First-principles data

We ran r2SCAN molecular dynamics on one impact of a neutral 25 eV Ar atom on Si(100)-(2×1), with one H on each dimer atom, after adding 2.5 HCl per nm² (normally incident, aimed 0.89 Å from H at depth 0.8 Å and 0.40 Å from Si at depth 2.1 Å, substrate temperature 0 K, depths relative to the highest substrate atom, negative above it) (remark: one trajectory, not a mean) and found that its increase in potential energy at t = 394.2 fs is 11.84 eV and its increase in potential energy at t = 434.8 fs is 9.54 eV. When the recoil ejection of SiO from the surface of initially bare β-Si3N4(10-10), then modified (2 N replaced by 3 O: 6.0 per nm²) (kick along the outward normal to the group SiO as a whole with ligands that it shared with its neighbours, which has 3 Si-O and 1 O-Si bonds to the surface and whose Si lies 2.42 Å below the highest atom, 1.32 nm² cell at 0 K, one trajectory after a recoil of 29.02 eV) is calculated with r2SCAN molecular dynamics, the increase in potential energy at t = 4.86 fs is 3.20 eV, the increase in potential energy at t = 9.9 fs is 6.40 eV, the increase in potential energy at t = 14.97 fs is 9.26 eV, the increase in potential energy at t = 21.01 fs is 11.31 eV, the increase in potential energy at t = 28.79 fs is 14.46 eV and the increase in potential energy at t = 37.04 fs is 16.60 eV. When the recoil ejection of HfS4 from the surface of rearranged form of bare monoclinic HfO2(001), then modified (O replaced by S: 8.5 per nm²) (kick along the outward normal to the group HfS4 as a whole with ligands that it shared with its neighbours, which has 2 Hf-O and 7 S-Hf bonds to the surface and whose Hf lies 1.38 Å below the highest atom, 1.06 nm² cell at 0 K, one trajectory after a recoil of 17.59 eV) is calculated with r2SCAN molecular dynamics, the increase in potential energy at t = 173.79 fs is 11.66 eV, the increase in potential energy at t = 194.79 fs is 13.47 eV, the increase in potential energy at t = 242.64 fs is 11.60 eV and the increase in potential energy at t = 296.81 fs is 12.11 eV. We ran r2SCAN molecular dynamics on one impact of a neutral 5 eV O atom on reconstructed F-terminated a-SiO$_{2}$ surface (impinging along the normal, aimed 0.1 Å from the highest Si, with the line 0.89 Å from an F atom 0.8 Å over the top and 0.10 Å from an Si atom 0.4 Å under the top, surface at 0 K, depths below the host's highest atom (above it negative)) (remark: the total energy wasn't well conserved; one trajectory, not a mean; a learned potential made the glass) and found that its increase in potential energy at t = 1.2 fs is -0.02 eV, its increase in potential energy at t = 9.3 fs is 0.04 eV, its increase in potential energy at t = 17.7 fs is 1.04 eV, its increase in potential energy at t = 21.9 fs is 1.94 eV, its increase in potential energy at t = 30.7 fs is 1.54 eV and its increase in potential energy at t = 45 fs is 1.69 eV. We ran r2SCAN molecular dynamics on one impact of a neutral 25 eV Ar atom on adsorbate-free TiN(100) (θ = 0°, impact point 0.1 Å from the topmost atom, N, trajectory 0.10 Å from top-level N and 0.10 Å from Ti lying 2.2 Å beneath the top, T = 0 K, depth measured downward from the host's top atom, negative above it) (remark: one trajectory, not a mean) and found that its increase in potential energy at t = 54.3 fs is 16.51 eV, its increase in potential energy at t = 70.4 fs is 14.43 eV, its increase in potential energy at t = 83.9 fs is 13.73 eV, its increase in potential energy at t = 97.6 fs is 12.48 eV, its increase in potential energy at t = 124 fs is 7.11 eV and its increase in potential energy at t = 138.6 fs is 10.42 eV.